compound & system & functional & remark & Maxwell-averaged electron ionisation rate coefficient ⟨σv⟩ at T$_e$ = 2 eV [m³/s] & Maxwell-averaged electron ionisation rate coefficient ⟨σv⟩ at T$_e$ = 3 eV [m³/s] & Maxwell-averaged electron ionisation rate coefficient ⟨σv⟩ at T$_e$ = 5 eV [m³/s] & Maxwell-averaged electron ionisation rate coefficient ⟨σv⟩ at T$_e$ = 10 eV [m³/s] \\
\hline
gaseous Mo(NtBu)2(NH2) & name: amidobis(tert-butylimido)molybdenum & binary-encounter-Bethe (BEB) theory on Hartree-Fock orbitals with an ωB97M-V threshold & not checked against measurements; Hartree-Fock's electronic state may differ from DFT's & 8.6e-16 & 6.1e-15 & 3.9e-14 & 2.1e-13 \\
gaseous SiH2F2 & name: difluorosilane & binary-encounter-Bethe (BEB) theory on Hartree-Fock orbitals with an ωB97M-V threshold & not checked against measurements & 2.5e-17 & 3.2e-16 & 3.2e-15 & 2.3e-14 \\
gaseous W(OMe)3 & name: trimethoxotungsten & binary-encounter-Bethe (BEB) theory on Hartree-Fock orbitals with an ωB97M-V threshold & not checked against measurements; Hartree-Fock's electronic state may differ from DFT's & 1.2e-15 & 6.1e-15 & 2.9e-14 & 1.3e-13 \\
gaseous InMe3(NHMe2) & name: (dimethylamine)trimethylindium & binary-encounter-Bethe (BEB) theory on Hartree-Fock orbitals with an ωB97M-V threshold & not checked against measurements & 8.1e-16 & 5.3e-15 & 3.1e-14 & 1.5e-13 \\
gaseous TeF4 & name: tellurium tetrafluoride & binary-encounter-Bethe (BEB) theory on Hartree-Fock orbitals with an ωB97M-V threshold & not checked against measurements & 1.9e-17 & 2.8e-16 & 3.1e-15 & 2.7e-14 \\
gaseous TeOF & name: fluorooxotellurium & binary-encounter-Bethe (BEB) theory on Hartree-Fock orbitals with an ωB97M-V threshold & not checked against measurements & 1.5e-16 & 1.2e-15 & 7.4e-15 & 3.9e-14 \\
gaseous Sb(SiMe3) & name: (trimethylsilyl)antimony & binary-encounter-Bethe (BEB) theory on Hartree-Fock orbitals with an ωB97M-V threshold & not checked against measurements & 1.4e-15 & 7.8e-15 & 3.7e-14 & 1.5e-13 \\
gaseous AlMeCl2 & name: dichloro(methyl)aluminium & binary-encounter-Bethe (BEB) theory on Hartree-Fock orbitals with an ωB97M-V threshold & not checked against measurements & 1.6e-16 & 1.8e-15 & 1.4e-14 & 7.9e-14 \\
gaseous PH2(NCO) & name: (isocyanato)phosphine & binary-encounter-Bethe (BEB) theory on Hartree-Fock orbitals with an ωB97M-V threshold & not checked against measurements & 1.7e-16 & 1.4e-15 & 9.3e-15 & 5e-14 \\
gaseous AgBr & name: silver monobromide & binary-encounter-Bethe (BEB) theory on Hartree-Fock orbitals with an ωB97M-V threshold & not checked against measurements; its ionization threshold is unsure; Hartree-Fock's electronic state may differ from DFT's & 6e-16 & 3.9e-15 & 2e-14 & 8.6e-14 \\
gaseous ScCl2I & name: dichloroiodoscandium & binary-encounter-Bethe (BEB) theory on Hartree-Fock orbitals with an ωB97M-V threshold & not checked against measurements; Hartree-Fock's electronic state may differ from DFT's & 4.2e-16 & 3.6e-15 & 2.3e-14 & 1.1e-13 \\
gaseous Si(CH2SiMe3)Cl3 & name: trichloro(trimethylsilylmethyl)silane & binary-encounter-Bethe (BEB) theory on Hartree-Fock orbitals with an ωB97M-V threshold & not checked against measurements & 3.3e-16 & 3.5e-15 & 2.8e-14 & 1.6e-13 \\
gaseous BHBr & name: bromohydridoboron & binary-encounter-Bethe (BEB) theory on Hartree-Fock orbitals with an ωB97M-V threshold & not checked against measurements & 2.8e-16 & 1.9e-15 & 1.1e-14 & 5.1e-14 \\
gaseous AsOI2 & name: diiodooxoarsenic & binary-encounter-Bethe (BEB) theory on Hartree-Fock orbitals with an ωB97M-V threshold & not checked against measurements & 5.7e-16 & 4.4e-15 & 2.6e-14 & 1.2e-13 \\
gaseous SnCl3Br & name: bromotrichlorotin & binary-encounter-Bethe (BEB) theory on Hartree-Fock orbitals with an ωB97M-V threshold & not checked against measurements & 2.4e-16 & 2.5e-15 & 1.9e-14 & 1.1e-13 \\
gaseous GeHF2Cl & name: chlorodifluorogermane & binary-encounter-Bethe (BEB) theory on Hartree-Fock orbitals with an ωB97M-V threshold & not checked against measurements & 4.6e-17 & 6e-16 & 5.6e-15 & 3.9e-14 \\